Calculated properties

DFT-HSE06 predicts that Pt on Si's site next to interstitial H in diamond cubic Si (Fd-3m) (in its lowest form at each charge) (remark: it may have changed its form) has a strain-induced change in formation energy of the defect in charge state 0, most favourable orientation, (001) biaxial strain of +2% of -166 meV.